[r2SCAN+U] Sr3CoIrO6 (#15): calculated electronic band gap = 0.5 eV
[r2SCAN+rVV10] K3Dy2YTe6 (#12) (remark: 4f levels left out): calculated electronic band gap = 1.6 eV
[HSE06] La0.25Y0.75NbO4 (#15), random solid solution: calculated electronic band gap = 5.3 eV
[r2SCAN] barium zinc fluoride (#36): calculated electronic band gap = 5.4 eV
[HSE06] Mg(Ta0.357Bi0.643)2O6 (#136), random solid solution: calculated electronic band gap = 2.0 eV
[HSE06] InAlP (In content 49.2%) (#216), random solid solution: calculated electronic band gap = 2.3 eV
[HSE06] AlNb0.25Ta0.75O4 (#12), random solid solution: calculated electronic band gap = 5.4 eV
[HSE06] Mo(Se0.9715O0.0285)2 (#160), random solid solution: calculated electronic band gap = 1.4 eV
[HSE06] YTi0.75Mn0.25O3 (#62), random solid solution: calculated electronic band gap = 1.7 eV
[HSE06] InAlP (In content 89.2%) (#216), random solid solution: calculated electronic band gap = 1.7 eV
[HSE06] CoPt0.25Sn0.75F6 (#148), random solid solution: calculated electronic band gap = 3.5 eV
[r2SCAN+rVV10] RhI2Cl (#12): calculated electronic band gap = 1.0 eV